Computed values

According to transition-state theory on rev-vdW-DF2//r2SCAN+rVV10, the reaction Hf(NMe2)4 → Hf(NMe2)3* + NMe2* (Hf(NMe2)4 = tetrakis(dimethylamido)hafnium) at a full inhibitor layer of pyrrole (bound by pyrrole → C4H4N* + ½ H2; 4.7 per nm²) on clean (110) facet of W (A = 1.48 nm², P = 10 Pa) (remark: not checked against measurements; from a constrained structure, not a true saddle; with estimated vibrations) has a log10[k(250 °C)/s⁻¹] for the adsorbed precursor state reacting of -38.6.

According to transition-state theory on ωB97M-V//r2SCAN+rVV10, the reaction [C2H3O2]* + HfCp(NMe2)3 → NMe2* + [C2H3O2]Hf(C5H5)(NMe2)2 (HfCp(NMe2)3 = (cyclopentadienyl)tris(dimethylamido)hafnium) at a full inhibitor layer of acetic acid (bound by AcOH + NH2* → C2H3O2* + NH3; 4.3 per nm²), less one molecule per cell, on amorphous Si₃N₄ with 4.3×10¹⁴ cm⁻² NH₂ and 4.3×10¹⁴ cm⁻² NH (A = 1.16 nm², P = 10 Pa) (remark: not checked against measurements; from a constrained structure, not a true saddle; its edge-sharing tetrahedra may be unusually reactive; one patch of a glass that a learned potential made; the slab has a lower form; with estimated vibrations) has a log10[k(250 °C)/s⁻¹] for the adsorbed precursor state reacting of -4.8.

At the transition-state theory on rev-vdW-DF2//r2SCAN+rVV10 level, the reaction Ru(tmm)(CO)3 → Ru(tmm)(CO)2* + CO* (Ru(tmm)(CO)3 = tricarbonyl(trimethylenemethane)ruthenium) at a full inhibitor layer of CF3COOH (bound by CF3COOH → C2O2F3* + ½ H2; 6.3 per nm²) on clean (0001) facet of Ru (A = 1.57 nm², P = 10 Pa) (remark: not checked against measurements; a structure isn't fully relaxed; a surface atom is drawn up, over an unknown barrier; from a constrained structure, not a true saddle; its electronic state is in doubt; other bonds change too; the inhibitors move aside, over an unknown barrier; the top may be a constrained point on the way into the layer; with estimated vibrations) shows a log10[k(250 °C)/s⁻¹] for the adsorbed precursor state reacting of -46.5.

At the transition-state theory on rev-vdW-DF2//r2SCAN+rVV10 level, the reaction Mo(CO)5* + H2 → Mo(CO)4(H2)* + CO on amorphous Ta₂O₅ (4.7 OH/nm²) after the reaction Mo(CO)₆ → Mo(CO)₅* + CO (A = 1.27 nm², P = 10 Pa) (remark: not checked against measurements; one patch of a glass that a learned potential made; the adsorbed and transition states count from slightly different forms of the surface; the ligand could probably leave far faster unaided; the reference surface relaxed to a lower form; the saddle may be that of another motion; the slab has a lower form) shows a log10[k(250 °C)/s⁻¹] for the adsorbed precursor state reacting of 3.1.

At the transition-state theory on HSE06-D3(BJ)//r2SCAN+rVV10 level, the reaction [C5H7O2]* + Hf(NMe2)4 → NMe2* + [C5H7O2]Hf(NMe2)3* (Hf(NMe2)4 = tetrakis(dimethylamido)hafnium) at a full inhibitor layer of acetylacetone (enol) (bound by Hacac + OH* → C5H7O2* + H2O; 3.3 per nm²), less one molecule per cell, on amorphous HfO2 with 6.7 OH per nm² (1.19 nm² cell, gas at 10 Pa) (remark: not checked against measurements; from a constrained structure, not a true saddle; one patch of a glass that a learned potential made; the constraint may raise the top; with estimated vibrations) shows a log10[k(250 °C)/s⁻¹] for the adsorbed precursor state reacting of -10.6.

At the transition-state theory on optB88-vdW//r2SCAN+rVV10 level, the reaction O-[C8H11O2Si]* + Ru(EtCp)2 → O-Ru(EtCp)* + [C8H11O2Si]EtCp (Ru(EtCp)2 = bis(ethylcyclopentadienyl)ruthenium) at a full inhibitor layer of trimethoxy(phenyl)silane (bound by SiPh(OMe)3 + H* → SiC8H11O2* + CH4O; 2.1 per nm²), less one molecule per cell, on amorphous SiO₂ surface with an OH density of 4.1 nm⁻² (A = 1.45 nm², P = 10 Pa) (remark: not checked against measurements; a higher saddle may lie on the way; from a constrained structure, not a true saddle; one patch of a glass that a learned potential made; the reference layer relaxed to a lower form; the slab has a lower form; with estimated vibrations) shows a log10[k(250 °C)/s⁻¹] for the adsorbed precursor state reacting of -30.7.

At the transition-state theory on HSE06-D3(BJ)//r2SCAN+rVV10 level, the reaction Ru(chd)(CO)3 → RuC9H8O3* (in which its C bonds to the surface's O; Ru(chd)(CO)3 = tricarbonyl(1,3-cyclohexadiene)ruthenium) on hydroxylated m-ZrO₂(1̄11), bridging OH coverage 4.5 nm⁻² (A = 1.33 nm², P = 10 Pa) (remark: r2SCAN+rVV10 missed its lab check on sticking probabilities; with estimated vibrations) shows a log10[k(250 °C)/s⁻¹] for the adsorbed precursor state reacting of 1.7.

According to transition-state theory on rev-vdW-DF2//r2SCAN+rVV10, the reaction [C2H3O2]* + Ru(tmm)(CO)3 → [C2H3O2]Ru(tmm)(CO)2* + CO (Ru(tmm)(CO)3 = tricarbonyl(trimethylenemethane)ruthenium) at a full inhibitor layer of acetic acid (bound by AcOH + OH* → C2H3O2* + H2O; 3.4 per nm²) on amorphous WO₃ with 4.1 OH/nm² (model of the native oxide on W) (A = 1.46 nm², P = 10 Pa) (remark: not checked against measurements; an unconfirmed saddle; one patch of a glass that a learned potential made; with estimated vibrations) has a log10[k(250 °C)/s⁻¹] for the adsorbed precursor state reacting of -5.4.

According to transition-state theory on optB88-vdW//r2SCAN+rVV10, the reaction tBuCOOH → C5H9O2* + H* (by C-H scission; tBuCOOH = pivalic acid) on bare Mo(110) (1.12 nm² cell, gas at 10 Pa) (remark: r2SCAN+rVV10 missed its lab check on sticking probabilities; with estimated vibrations) has a log10[k(250 °C)/s⁻¹] for the adsorbed precursor state reacting of 5.2.

According to transition-state theory on ωB97M-V//r2SCAN+rVV10, the reaction O-H* + Ru(EtCp)(NC4H4) → O-Ru(NC4H4)* + EtCpH (Ru(EtCp)(NC4H4) = (ethylcyclopentadienyl)(pyrrolyl)ruthenium) on amorphous Al₂O₃ surface with an OH density of 7.2 nm⁻² (A = 1.11 nm², P = 10 Pa) (remark: r2SCAN+rVV10 missed its lab check on sticking probabilities; a lower path may exist; one patch of a glass that a learned potential made; the slab has a lower form; with estimated vibrations) has a log10[k(250 °C)/s⁻¹] for the adsorbed precursor state reacting of -13.5.

At the transition-state theory on rev-vdW-DF2//r2SCAN+rVV10 level, the reaction [C4H9S]* + Hf(NMe2)4 → NMe2* + [C4H9S]Hf(NMe2)3 (Hf(NMe2)4 = tetrakis(dimethylamido)hafnium) at a full inhibitor layer of butanethiol (bound by BuSH + OH* → C4H9S* + H2O; 5.2 per nm²), less one molecule per cell, on amorphous InGaZnO₄ surface with an OH density of 6.9 nm⁻² (A = 1.16 nm², P = 10 Pa) (remark: not checked against measurements; from a constrained structure, not a true saddle; one patch of a glass that a learned potential made; the slab has a lower form; with estimated vibrations) shows a log10[k(250 °C)/s⁻¹] for the adsorbed precursor state reacting of -6.2.

According to transition-state theory on rev-vdW-DF2//r2SCAN+rVV10, the reaction MoCl5 → MoCl5* (between the inhibitors) at a full inhibitor layer of butanethiol (bound by BuSH → C4H9S* + ½ H2; 6.1 per nm²), less one molecule per cell, on clean (111) facet of Cu (A = 1.48 nm², P = 10 Pa) (remark: not checked against measurements; each molecule is taken to wait as the bound ion; from a constrained structure, not a true saddle; the adsorbed precursor is ionized, so this holds only at about one per cell; the top may be a constrained point on the way into the layer; with estimated vibrations) has a log10[k(400 °C)/s⁻¹] for the adsorbed precursor state reacting of 7.4.

At the transition-state theory on optB88-vdW//r2SCAN+rVV10 level, the reaction Si-H* + GeCl4 → Si-GeCl3* + HCl on Si(100)-(2×1):H with one H per dimer atom (A = 1.18 nm², P = 10 Pa) (remark: r2SCAN+rVV10 missed its lab check on sticking probabilities; other bonds change too; with estimated vibrations) shows a log10[k(250 °C)/s⁻¹] for the adsorbed precursor state reacting of -0.6.

At the transition-state theory on HSE06-D3(BJ)//r2SCAN+rVV10 level, the reaction C5H13O2Si* + H2 → C5H14O2Si + H* at a full inhibitor layer of trimethoxy(propyl)silane (bound by Si(nPr)(OMe)3 + H* → SiC5H13O2* + CH4O; 2.0 per nm²) on amorphous TiO₂ surface with an OH density of 4.1 nm⁻² (A = 1.46 nm², P = 10 Pa) (remark: r2SCAN+rVV10 missed its lab check on layers' densities and losses; one patch of a glass that a learned potential made) shows a log10[k(250 °C)/s⁻¹] for the adsorbed precursor state reacting of -9.5.

According to transition-state theory on rev-vdW-DF2//r2SCAN+rVV10, the reaction O-H* + GeCl4 → O-GeCl3* + HCl on amorphous Si2N2O with 1.7 NH2, 3.4 OH and 3.4 NH per nm² (1.18 nm² cell, gas at 10 Pa) (remark: this method missed its lab check on sticking probabilities; includes a surface proton's move; its edge-sharing tetrahedra may be unusually reactive; one patch of a glass that a learned potential made; the slab has a lower form; with estimated vibrations) has a log10[k(250 °C)/s⁻¹] for the adsorbed precursor state reacting of 6.7.

According to transition-state theory on HSE06-D3(BJ)//r2SCAN+rVV10, the reaction O-H* + MoOF4 → O-MoF4(OH)* on wurtzite-type CoO(0001) surface with a bridging OH coverage of 5.7 nm⁻² (model of the native oxide of Co) (A = 1.40 nm², P = 10 Pa) (remark: r2SCAN+rVV10 missed its lab check on sticking probabilities; a higher saddle may lie on the way; includes a rearrangement of the surface; other bonds change too; with estimated vibrations) has a log10[k(250 °C)/s⁻¹] for the adsorbed precursor state reacting of -1.7.